Simulation summary

[DFT-r2SCAN] ZrCoCuZn (F-43m) (remark: without LO-TO splitting): highest-frequency Γ mode without LO–TO splitting = 237 cm⁻¹
[DFT-PBEsol] Ta4AgPd5 (Cmmm) (remark: without LO-TO splitting): highest-frequency Γ mode without LO–TO splitting = 203 cm⁻¹
[DFT-r2SCAN] Ca3PbS4 (P4/mmm), at 2 GPa (remark: without LO-TO splitting): highest-frequency Γ mode without LO–TO splitting = 290 cm⁻¹
[DFT-r2SCAN] Zn4S3Te (R3m) (remark: without LO-TO splitting): highest-frequency Γ mode without LO–TO splitting = 335 cm⁻¹